Simulation summary

PBE0-D3(BJ) on r2SCAN+rVV10 geometries predicts that the reaction Si-O + NH3 → Si-NH2 + H-O of one molecule with one Si-O bond in La2Si2O7 in the amorphous state (at one 1.63 Å bond picked for a low transition state, with the attacked Si bonded to 4 O, and the leaving O to 1 Si and 2 La at angles of 100° and 130° to the bond) (remark: the same calculation in r2SCAN+rVV10 missed its lab check on reaction energies; a learned potential made the glass; other bonds change too; the search is unsure in glasses with a metal; includes a lasting rearrangement of the glass) has a reaction energy relative to the gas-phase molecule and the pristine glass (negative = exothermic) of -0.30 eV.

DD-PBE0 on HSE06 geometries gives the (Zr_Al–H_i) defect complex in α-Al2O3 (charge -1, spin 1/2, about C1 symmetry, nucleus: Al with 6 O at 1.82 to 1.98 Å, 3.63 Å from the atom with the most spin) a ²⁷Al CQ of -3.63 MHz and a Voronoi spin population of the atom of 0.003 electrons.

HSE06 on r2SCAN geometries predicts that a Zn atom (bonded to 5 O; to 4 O without the defect; 3.95 Å from the defect) at an O vacancy holding one H (charge +1; as H on metal; the missing O was bonded to 1 In and 3 Zn; nearest metals In at 1.8 Å, Zn at 2.1 Å, Zn at 2.2 Å, Zn at 2.2 Å and In at 3.3 Å) in amorphous In-Zn-O with In:Zn = 1:3 (remark: such values missed their lab check; a learned potential made the glass) has a QCC C_Q for Zn-67 of -21.9 MHz.

optB86b-vdW on r2SCAN geometries gives Pd diffusing by the vacancy mechanism in NbSi2 in P6222 (on Nb's site, paired with a vacancy of Nb) (remark: not checked against measurements; an upper bound; activation energies built on it missed their lab check) an activation energy for migration in the [001] direction of 4.62 eV, an upper bound on the barrier to 3D long-range migration, Em of 4.82 eV and an E_saddle,max (solute hops) − E_min (solute–vacancy pair) of 3.63 eV.

HISS predicts that hydrogen interstitial (H_i) in amorphous Ga-Zn oxide with Ga:Zn = 1:2 (156-atom sample no. 3, Fermi level at the conduction band minimum, against ½H2) (remark: a learned potential made the glass; the activation energy is too high, to judge by measurements) has a formation plus migration energy for long-range diffusion, from the lowest-energy site, charge state +1 of 0.86 eV.

HISS gives a single oxygen vacancy near the interface between (100)-oriented orthorhombic Hf0.5Zr0.5O2 and the amorphous Al2O3 beneath it (0.1 Å into the amorphous Al2O3 from interface 2, at a site bonded to 2 Al + 1 Hf + 1 Zr, Fermi level at the VBM of orthorhombic Hf0.5Zr0.5O2, against O2 molecules) (remark: one site in one model; not checked against measurements) an E^f (q = +1) of 1.52 eV, an E^f (q = 0) of 6.30 eV and an E^f (q = -1) of 11.97 eV.

optB88-vdW//rev-vdW-DF2 predicts that the reaction MoCl4(g) + 6 Si2Cl6(g) → MoSi2(s) + 10 SiCl4(g) (remark: this method missed its lab check, putting depositions too far uphill) has a reaction energy (electronic) of -3.68 eV, a ΔG at 200 °C with each gas at 1 bar of -5.01 eV, a ΔG at 300 °C with each gas at 1 bar of -5.24 eV and a ΔG at 400 °C with each gas at 1 bar of -5.46 eV.

r2SCAN predicts that a Ga atom (bonded to 4 O; 3.42 Å from the defect) at an O vacancy holding two H (charge +2; as one H on metal and a hydroxyl; the missing O was bonded to 2 Ga and 2 Zn; nearest metals Zn at 1.5 Å, Ga at 1.9 Å, Zn at 2.2 Å, Ga at 2.3 Å and Ga at 3.3 Å) in amorphous indium gallium zinc oxide with an atomic ratio of In:Ga:Zn = 1:3:2 (remark: not checked against measurements; a learned potential made the glass; without the cell's charged background, about 0.2 eV higher per unit of positive charge; with the core hole its sign may differ) has an initial-state ΔBE(Ga 1s) vs. the Ga mean in the defect-free film of 0.15 eV and an initial-state Ga 1s core-level binding energy shift relative to the same atom in the defect-free structure of 0.04 eV.

PBEsol on rescaled r2SCAN geometries gives a free-standing (101) slab, 0.66 nm thick, of Pt2Si in I4/mmm (6 atomic layers, both faces Pt-terminated and cut 0.82 Å above the next Si layer, 300 K, current along [010]) (remark: not checked against measurements) a ballistic Landauer conductance per unit width at μ − EF = -0.2 eV of 4.07 G₀/nm, a ballistic Landauer conductance per unit width at μ − EF = -0.1 eV of 4.11 G₀/nm, a ballistic Landauer conductance per unit width at μ − EF = +0.1 eV of 4.31 G₀/nm and a ballistic Landauer conductance per unit width at μ − EF = +0.2 eV of 4.88 G₀/nm.

HSE06 on r2SCAN geometries predicts that an O atom (bonded to 1 In, 1 Ga and 1 Zn; 3.58 Å from the defect) at interstitial H (charge -1; as a hydroxyl; nearest metals Ga at 2.5 Å, Zn at 2.5 Å, Ga at 2.5 Å, Ga at 2.5 Å and Ga at 2.7 Å) in amorphous indium gallium zinc oxide with an atomic ratio of In:Ga:Zn = 1:4:1 (remark: such values missed their lab check; a learned potential made the glass; metals trap two of the electrons, and in HSE06 such forms are almost never as stable as charge +1; includes a lasting rearrangement of the glass) has a ¹⁷O C_Q of 5.75 MHz.

HSE06 at r2SCAN's lattice gives Hf on Al's site next to O on N's site in wurtzite AlN in P63mc (charge 0, Cs symmetry) a mean O–Al distance (defect O to 2 Al neighbours) of 1.791 angstrom.

r2SCAN+rVV10 on rev-vdW-DF2 geometries gives an ordered monolayer of the sulfonic acid C8H18O3S (R-SO3H → RSO3* + ½ H2, R = octyl) on unmodified platinum (111) (5 molecules per nm², 1 per cell) (remark: not checked against measurements) a substrate workfunction (WF) before SAM deposition of 5.84 eV.

ωB97X-D3(BJ) predicts that gas-phase Cl2 activation by PtCl2(CO) through oxidative addition to yield PtCl4(CO) has a product-state d_Cl–Cl of the scissile bond after cleavage of 3.31 angstrom, a Mayer bond order between the formerly bonded Cl atoms in the product of 0.04, a platinum–chlorine separation, shorter new bond in the product of 2.23 angstrom, a Mayer bond order between Pt and Cl for the shorter new bond in the product of 0.98, an interatomic distance of the longer new Pt-Cl bond in the product of 2.29 angstrom and a Mayer bond order, Pt–Cl (longer new bond, product) of 0.82.

DD-PBE0 on HSE06 geometries predicts that N on O's site next to N on O's site in cubic Y2O3 in Ia-3 (charge -1, spin 1/2, about C2 symmetry, nucleus: O with 4 Y at 2.28 to 2.32 Å, 4.59 Å from the atom with the most spin, mean of 2 alike) (remark: this charge is never the stable one) has an isotropic ¹⁷O hyperfine constant A_iso of -3.99 MHz, an anisotropic part b of the ¹⁷O hyperfine interaction (A∥ = a_iso + 2b) of -1.44 MHz, a ¹⁷O CQ of -0.73 MHz and a Voronoi spin population of the atom of 0.008 electrons.

rev-vdW-DF2 on r2SCAN+rVV10 geometries predicts that one triplet O2 molecule in GeS2 in the amorphous state (remark: not checked against measurements; a learned potential made the glass; the search can miss sites where the gas takes an electron or reacts; in some cells one of the path's saddles is unconfirmed, so the barrier may be too low, or the top is approximate, as no saddle converged) has a median permeation barrier over 5 cells (highest point on the lowest-barrier path through the glass, relative to the free gas) of 0.36 eV and a diffusion energy barrier ΔE_diff (top of the easiest pathway through the glass, with the lowest-energy site as zero), median value for 5 cells of 0.50 eV.

DD-PBE0 on HSE06 geometries gives N on O's site next to Ta on Zr's site in monoclinic ZrO2 in P21/c (charge -1, spin 1/2, on the O site with 4 Zr at a mean 2.21 Å, about C1 symmetry, nucleus: O with 3 Zr at 2.15 to 2.28 Å and 1 Ta at 2.26 Å, 2.26 Å from the atom with the most spin) an isotropic ¹⁷O hyperfine constant A_iso of 0.35 MHz, an anisotropic part b of the ¹⁷O hyperfine interaction (A∥ = a_iso + 2b) of -3.15 MHz, a ¹⁷O CQ of 0.81 MHz and a Voronoi spin population of the atom of 0.030 electrons.

HSE06 gives the (F_O–La_Hf) defect complex in ferroelectric orthorhombic HfO2 (charge -1, spin 1/2, on the O site with 3 Hf at a mean 2.10 Å, about C1 symmetry, nucleus: Hf with 7 O at 2.05 to 2.25 Å, 3.14 Å from the atom with the most spin) (remark: hardly checked against measurements for such a metal; this charge is never the stable one; the electron may be partly the host's own; the orbital term is left out, and may be large; the isotropic part lacks core polarization) a ¹⁷⁷Hf HFC principal value Aii (lowest in magnitude) of -5.60 MHz, an intermediate-magnitude principal value of the ¹⁷⁷Hf hyperfine tensor of -10.2 MHz and a principal component of A(¹⁷⁷Hf) with the largest absolute value of 17.6 MHz.

HSE06+D3(BJ)//r2SCAN+rVV10 gives a cluster of 6 Pt atoms on a single layer of 1T-PtSe2 (lowest form found, unreacted with the surface) (remark: the same calculation in r2SCAN+rVV10 missed its lab check; rests on an intact structure that is metastable against reacting with the surface) a binding energy per atom relative to isolated adatoms (positive = bound) of 1.05 eV, an energy released per atom on forming the adsorbed cluster from free gas-phase atoms (positive if exothermic) of 3.96 eV and a reaction energy for dissociation into adsorbed fragments of 4 and 2 atoms of 2.14 eV.

HSE06 predicts that F-decorated O vacancy near the interface of amorphous Al2O3 on amorphous SiO2 (1.2 Å into the amorphous Al2O3 from interface 2) (remark: one site in one model; a lower structure may be missing; not checked against measurements) has a F binding energy with EF at the valence band edge of a-Al2O3 (free-atom reference, positive = bound) of 2.44 eV and a binding energy with respect to atomic F (positive = exothermic binding) at EF = EV + Eg/2 of amorphous Al2O3 of 5.16 eV.

r2SCAN molecular dynamics gives the recoil ejection of Mo from the surface of S/Mo(100) at a coverage of 5.1 atoms/nm² (kick along the outward normal to the Mo atom, which has 9 Mo-Mo and 2 Mo-S bonds to the surface and lies 1.06 Å below the highest atom, 0.79 nm² cell at 0 K) (remark: this method missed its lab check on differences between elements' cohesive energies) a critical recoil energy of 7.38 eV and an Eth(recoil)/E_removal(frozen atoms) of 1.15.

HSE06-D3(BJ)//r2SCAN+rVV10 with a ωB97M-V cluster correction predicts that the etch step (*C)3CH + HF(g) → (*C)2CHF + *CH (HF breaking the C-C back bond) on diamond(111), with one H on each top C atom (0.88 nm² cell) (remark: not checked against measurements) has an E_ads of the reactant (negative if bound) of -0.10 eV and a reaction energy from separated reactants to product of 5.06 eV.

transition-state theory on rev-vdW-DF2//r2SCAN+rVV10 gives the reaction C2H5* → H* + C2H4(g) (β-hydride elimination; the group's β H atom goes to a surface Sb atom that is three or more bonds from its site) at two bonded surface atoms (In-C2H5 and bare Sb) on otherwise unpassivated InSb(110) surface (1.80 nm² cell) (remark: not checked against measurements; the products lie above the transition state) a log10 of the rate coefficient in s⁻¹ for crossing the barrier from the path's starting point at 300 °C of 0.7, a log10 of the rate coefficient in s⁻¹ for crossing the barrier from the path's starting point at 400 °C of 2.5 and a log10 of the rate coefficient in s⁻¹ for crossing the barrier from the path's starting point at 500 °C of 3.8.

PBE0-D3(BJ)//ωB97X-D3(BJ) predicts that the pre-reactive complex for the protonolysis reaction Ta(CH3)2Cl2I + HI → Ta(CH3)Cl2I2 + CH4 in the gas phase (singlet) (remark: not checked against measurements) has a H(298 K) − ΣH(free reactants, 298 K) of -11.6 kJ mol⁻¹.

r2SCAN+rVV10//rev-vdW-DF2 gives the reaction MoO2I2* → MoO2I* + I* on Si-terminated Mo5Si3(110) (remark: this method puts whole depositions too far uphill) a reaction energy with each species adsorbed separately of -0.82 eV.